(001)-oriented ZrSnTe surface in No. 129, slab: large | r2SCAN meta-GGA | adsorption energy E_ads of F at the r2SCAN level: -1.14 eV
SnNbO4 in No. 8 | HSE06 hybrid DFT | calculated Eg^dir: 2.32 eV | calculated Eg (with SOC): 1.89 eV